DFT results

MACE-MPA-0 (machine-learned potential) predicts that rhombohedral Lu3 Mg1 O1 (R-3m) (using the MgGd₃O cell parameters) has a highest zone-centre vibration of the computed cell of 230.2 cm⁻¹.
DFT-r2SCAN gives In5GaAs3PSb2 (P1) a highest zone-centre vibration of the computed cell of 303.8 cm⁻¹ and an energy of mixing from In5GaP4Sb2 and In5GaAs4Sb2 in the C222 structure of 1.219 meV/atom.